Calculated properties

anti-ThCr2Si2-type La2BiO2 | HSE06 hybrid DFT | density of electronic states g(E) within roughly 0.4 eV on either side of the Fermi level 0.138 states/eV per atom
Pt2Co4NiIr3Al10 (space group No. 8) | DFT (PBEsol) | V/N 12.6 Å3/atom
Ca3STe2 (space group No. 164), (11-20) facet, 4.3 Å slab | PET-OMat-S (machine-learned potential) | surface energy per unit area 0.48 J m⁻²
CdO (space group Fm-3m), Ta substituting for Cd, 1 in 16 | HSE06 hybrid DFT | density of electronic states g(E) within roughly 0.4 eV on either side of the Fermi level 0.073 states/eV per atom
CdI2-type titanium ditelluride, Bi at the Ti position (Bi_{Ti}), site fraction 1/9 | r²SCAN+D3(BJ) | a 3.871 Å | c-axis length 6.518 Å | doped-site bond distance d_avg, averaged over the 6 nearest neighbours 3.004 Å | volume change per atom 4.375 %
MnAsSe (space group No. 14) | DFT (PBEsol) | a 5.997 Å | b 5.952 Å | c-axis length 6.007 Å | calculated density 7.282 g/cm3 | mean NN distance 2.345 Å | β angle of the conventional unit cell 117.3 deg
LaYCu2 (space group No. 225) | r2SCAN meta-GGA | theoretical electronic band gap 0.00 eV
LiCaBi (space group No. 62), (100) facet, 11.5 Å slab | HSE06 hybrid DFT | ionization potential 3.70 eV
Nb5WPtAl (space group No. 25) | r2SCAN meta-GGA | V/N 17.0 Å3/atom
AlNbCN (space group No. 156) | HISS | density of electronic states g(E) within roughly 0.4 eV on either side of the Fermi level 0.358 states/eV per atom
TaW3Mo8 (space group Immm) | WC | density of electronic states g(E) within roughly 0.4 eV on either side of the Fermi level 0.546 states/eV per atom
Te2O3ClF (space group P1) | HSE06+D3 (remark: doubtful: the cell and its end members may not have kept one structure) | ΔH_mix relative to Te2O3F2 (P-1) and Te2O3Cl2 (P-1) 10.96 meV/atom